## alpha-Al2O3 [R-3c], Ca on Al's site next to Ge on Al's site, charge -1, spin 1/2, about C3 symmetry, nucleus: O with 3 Al at 1.82 to 1.94 Å and 1 Ge at 2.05 Å, 2.05 Å from the atom with the most spin, mean of 3 alike
r²SCAN on HSE06 geometries results
remark: this charge is never the stable one; in a test radical the isotropic part was over 25% off the all-electron value
isotropic ¹⁷O hyperfine coupling a: -134 MHz
axial ¹⁷O hyperfine coupling b (A∥ = a + 2b): -19.0 MHz